{"compound": "InAlP2", "space_group": "P-4m2", "system": "Nb on Al's site", "method": "r²SCAN with HSE06 band edges", "remark": "such peaks were too low in GaN", "luminescence band maximum for radiative capture of an electron by the defect with charge +1 [eV]": 1.25}
{"compound": "MgZnSe2", "space_group": "No. 115", "system": "N_i, alloy with ordered site occupancies", "method": "r²SCAN+rVV10 with HSE06 band edges", "remark": "a lower state may be missing; such peaks were too low in GaN", "photoluminescence peak energy for radiative recombination of a valence-band hole with the defect in charge state -1 [eV]": 0.91}